Compound, Symmetry, Method, Calculated band gap [eV]
Ti₃Cu₂TeP₆O₂₄, "R3, rhombohedral", PBE0+D3(BJ), 2.89